gallium trichloride (GaCl₃) (R-3c, No. 167) was studied in HSE06, where its theoretical minimum direct band gap equals 2.89 eV.